Computed values

1. amorphous InGaZnO4, O atom (bonded to 1 In, 1 Ga and 1 Zn; 3.85 Å from the defect) at interstitial H (charge -1; as a hydroxyl; nearest metals Zn at 2.3 Å, In at 2.4 Å, Zn at 2.4 Å, Zn at 2.5 Å and Zn at 2.8 Å): HSE06 on r2SCAN geometries (remark: such values missed their lab check; a learned potential made the glass; it may ionize in a larger cell; metals trap two of the electrons, and in HSE06 such forms are almost never as stable as charge +1; includes a lasting rearrangement of the glass) C_Q (e²qQ/h) of ¹⁷O 5.15 MHz